| Crystal | Space group | System | Method | Remark | Result |
|---|---|---|---|---|---|
| YScZnIn | F-43m | - | HSE06 | - | density of states within about 0.4 eV of the Fermi level 0.517 states/eV per atom |
| Sn5Te7 | P-3m1 | - | rev-vdW-DF2 | - | density of states within about 0.4 eV of the Fermi level 0.528 states/eV per atom |
| indium telluride (In$_2$Te) | P$\bar{3}$m1 | - | HISS | doubtful | density of states within about 0.4 eV of the Fermi level 0.224 states/eV per atom |
| intermetallic Ti$_2$NbSn | P4/mmm | neutral titanium on the tin site (TiSn), 32 atoms/cell | rev-vdW-DF2 | - | density of states within about 0.4 eV of the Fermi level 1.028 states/eV per atom |
| trivanadium silicide | C2 | - | r2SCAN | - | density of states within about 0.4 eV of the Fermi level 0.826 states/eV per atom |
| B20 nickel monosilicide | - | beryllium substituting for silicon (BeSi), x_Be = 12.5% | r2SCAN | - | density of states within about 0.4 eV of the Fermi level 0.255 states/eV per atom |
| Mo2Cr3Fe | R-3m | neutral C interstitial, 24-atom cell | HSE12s | - | density of states within about 0.4 eV of the Fermi level 0.633 states/eV per atom |
| LaPo$_4$Y$_3$ | Pm$\bar{3}$m | antimony substituting for polonium (SbPo) (next to 2 La and 4 Y), 1 out of 16 | PBEsol | - | density of states within about 0.4 eV of the Fermi level 0.694 states/eV per atom |
| LaTa2Ir2 | I4/mmm | neutral La-on-Ta antisite, 25-atom cell | r2SCAN | - | density of states within about 0.4 eV of the Fermi level 0.563 states/eV per atom |
| La2Ag3InAl4 | P-4m2 | Zn substituting for Ag (5-fold site), 1 in 12 | HSE06 | - | density of states within about 0.4 eV of the Fermi level 0.362 states/eV per atom |
| barium manganese copper silicide (Ba$_4$MnCuSi$_6$) | Fmm2 | - | r2SCAN | not the ground state | density of states within about 0.4 eV of the Fermi level 0.423 states/eV per atom; spin polarisation near the Fermi level -24.36 %; largest spin moment on one atom 4.047 μB; energy of mixing from Ba2CuSi3 and Ba2MnSi3 in the Fmmm structure 7.082 meV/atom |
| PtNiGe2 | P21/m | - | HSE06 | - | density of states within about 0.4 eV of the Fermi level 0.261 states/eV per atom |
| C$_2$Ge$_5$Si$_6$Sn | P1 | antimony substituting for germanium (SbGe) (site 1 of 5), 1 out of 10 | HSEsol | - | density of states within about 0.4 eV of the Fermi level 0.103 states/eV per atom |
| yttrium indium oxide (Y$_6$In$_2$O) | Fm$\bar{3}$m | neutral oxygen interstitial (O$_\text{i}$), 36 atoms/cell | PBEsol | - | density of states within about 0.4 eV of the Fermi level 0.793 states/eV per atom |
| CNTa$_2$ | P$\bar{6}$m2 | titanium substituting for tantalum (TiTa) (site 1 of 4), x_Ti = 4.17% | PBEsol | - | density of states within about 0.4 eV of the Fermi level 0.527 states/eV per atom |
| intermetallic W$_2$Al$_5$ | P4/mbm | neutral vacant tungsten site (VW), 42 atoms/cell | PBEsol | - | density of states within about 0.4 eV of the Fermi level 0.432 states/eV per atom |